Simulation summary

formula; symmetry; system; theory; remark; emission linewidth at room temperature for electron capture by the +1 charge state [eV]
CaMg2As2; #164; arsenic interstitial (As_i); r²SCAN with HSE06 band edges; further charges may be stable; 0.34